First-principles data

1. Al(EtCp) adsorbed on Al/Ni-terminated NiAl(110): rev-vdW-DF2 nearest surface Ni distance from adsorbate Al 2.38 angstrom, shortest bond between an Al atom of the adsorbate and an Al atom of the surface 2.84 angstrom, maximum C-C bond length within the adsorbate 1.53 angstrom, longest Al-C bond length in the adsorbate 2.29 angstrom